DFT results

According to HSE06 (partly with r²SCAN force constants) + T-matrix and Boltzmann transport, Mn on Si's site in 4H-SiC [P63mc] (4H polytype, quasi-cubic (k) Si site, charge +1, 2 unpaired electrons, no free-carrier scattering, 1e20 defects/cm³, averaged over directions) (remark: the same calculation in r2SCAN missed its lab check on dopants that give free carriers; the defect's scattering is probably a little low; leaves out scattering by the defect's spin or reorientation; from a small supercell, whose images affect the defect strongly) has a drop in κ_lat at room temperature of 48 % and a thermal resistivity increment ΔW (300 K) of 2.0 m K/kW.
At the PBEsol (partly with r²SCAN force constants) + T-matrix and Boltzmann transport level, nitrogen in an interstitial position in diamond cubic elemental silicon (charge +1, no free-carrier scattering, 1e20 defects/cm³) (remark: the same calculation in r2SCAN missed its lab check on dopants that give free carriers; from a small supercell, whose images affect the defect strongly; rough, as an atom is too loosely held to be harmonic) shows a drop in κ_lat at room temperature of 57 % and a thermal resistivity increment ΔW (300 K) of 10 m K/kW.
According to PBEsol (partly with r²SCAN force constants) + T-matrix and Boltzmann transport, Mg on Zn's site in zinc-blende ZnSe [F-43m] (neutral, 1e20 defects/cm³) (remark: the same calculation in r2SCAN missed its lab check) has a drop in κ_lat at room temperature of 8.4 % and a thermal resistivity increment ΔW (300 K) of 5.0 m K/kW.
At the PBEsol (partly with r²SCAN force constants) + T-matrix and Boltzmann transport level, Mn on C's site in C [Fd-3m] (charge +1, 2 unpaired electrons, no free-carrier scattering, 1e20 defects/cm³) (remark: the same calculation in r2SCAN missed its lab check on dopants that give free carriers; leaves out scattering by the defect's spin or reorientation; from a small supercell, whose images affect the defect strongly) shows a drop in κ_lat at room temperature of 75 % and a thermal resistivity increment ΔW (300 K) of 1.3 m K/kW.
At the r²SCAN + T-matrix and Boltzmann transport level, H on P's site in zinc-blende BP [F-43m] (neutral, H relaxed off the site, 1e20 defects/cm³) (remark: this method missed its lab check) shows a drop in κ_lat at room temperature of 68 % and a thermal resistivity increment ΔW (300 K) of 4.4 m K/kW.
At the PBEsol (partly with r²SCAN force constants) + T-matrix and Boltzmann transport level, Cr on Si's site in β-Si3N4 [P63/m] (neutral, 2 unpaired electrons, 1e20 defects/cm³, averaged over directions) (remark: the same calculation in r2SCAN missed its lab check; leaves out scattering by the defect's spin or reorientation; this method makes the pure crystal's conductivity far too high; a defect's relative effect may be much too large) shows a drop in κ_lat at room temperature of 47 %.
According to r²SCAN + T-matrix and Boltzmann transport, Ge on Mg's site in MgO [Fm-3m] (charge +2, no free-carrier scattering, 1e20 defects/cm³) (remark: this method missed its lab check on dopants that give free carriers; the defect's scattering is probably a little low) has a drop in κ_lat at room temperature of 21 % and a thermal resistivity increment ΔW (300 K) of 5.1 m K/kW.
At the HSE06 (partly with r²SCAN force constants) + T-matrix and Boltzmann transport level, boron-site antimony in boron nitride (BN) [F-43m] (charge +2, no free-carrier scattering, 1e20 defects/cm³) (remark: the same calculation in r2SCAN missed its lab check on dopants that give free carriers; the defect's scattering is probably a little low; from a small supercell, whose images affect the defect strongly) shows a drop in κ_lat at room temperature of 65 % and a thermal resistivity increment ΔW (300 K) of 2.0 m K/kW.
At the r²SCAN + T-matrix and Boltzmann transport level, phosphorus-site carbon in zinc-blende gallium(III) phosphide (charge -1, no free-carrier scattering, 1e20 defects/cm³) (remark: this method missed its lab check on dopants that give free carriers; the defect's scattering is probably a little low) shows a drop in κ_lat at room temperature of 23 % and a thermal resistivity increment ΔW (300 K) of 3.0 m K/kW.
At the PBEsol (partly with r²SCAN force constants) + T-matrix and Boltzmann transport level, zinc-site antimony in wurtzite zinc(II) oxide [P6_3mc] (charge +3, no free-carrier scattering, 1e20 defects/cm³, averaged over directions) (remark: the same calculation in r2SCAN missed its lab check on dopants that give free carriers; the defect's scattering is probably a little low; the change in the bonds probably reaches beyond the atoms calculated) shows a drop in κ_lat at room temperature of 51 % and a thermal resistivity increment ΔW (300 K) of 23 m K/kW.
At the PBEsol (partly with r²SCAN force constants) + T-matrix and Boltzmann transport level, iron in an interstitial position in cubic boron monoarsenide (neutral, 2 unpaired electrons, 1e20 defects/cm³) (remark: the same calculation in r2SCAN missed its lab check; leaves out scattering by the defect's spin or reorientation; from a small supercell, whose images affect the defect strongly) shows a drop in κ_lat at room temperature of 88 % and a thermal resistivity increment ΔW (300 K) of 5.9 m K/kW.
At the r²SCAN + T-matrix and Boltzmann transport level, indium-site phosphorus in zinc-blende indium(III) arsenide [F-43m] (charge +2, no free-carrier scattering, 1e20 defects/cm³) (remark: this method missed its lab check on dopants that give free carriers; the defect's scattering is probably a little low; the host's gap nearly or wholly closes in this functional) shows a drop in κ_lat at room temperature of 33 % and a thermal resistivity increment ΔW (300 K) of 20 m K/kW.
According to PBEsol (partly with r²SCAN force constants) + T-matrix and Boltzmann transport, indium-site arsenic in cubic indium(III) phosphide [F-43m] (charge +2, no free-carrier scattering, 1e20 defects/cm³) (remark: the same calculation in r2SCAN missed its lab check on dopants that give free carriers; the defect's scattering is probably a little low) has a drop in κ_lat at room temperature of 46 % and a thermal resistivity increment ΔW (300 K) of 17 m K/kW.
According to r²SCAN + T-matrix and Boltzmann transport, hydrogen in an interstitial position in germanium-I (charge -1, no free-carrier scattering, 1e20 defects/cm³) (remark: this method missed its lab check on dopants that give free carriers) has a drop in κ_lat at room temperature of 27 % and a thermal resistivity increment ΔW (300 K) of 6.0 m K/kW.
At the PBEsol (partly with r²SCAN force constants) + T-matrix and Boltzmann transport level, aluminum-site titanium in cubic aluminium phosphide (charge +1, no free-carrier scattering, 1e20 defects/cm³) (remark: the same calculation in r2SCAN missed its lab check on dopants that give free carriers; the defect's scattering is probably a little low) shows a drop in κ_lat at room temperature of 42 % and a thermal resistivity increment ΔW (300 K) of 8.8 m K/kW.
According to r²SCAN + T-matrix and Boltzmann transport, aluminum-site arsenic in corundum (aluminium oxide) (neutral, 1e20 defects/cm³, averaged over directions) (remark: this method missed its lab check) has a drop in κ_lat at room temperature of 25 % and a thermal resistivity increment ΔW (300 K) of 8.6 m K/kW.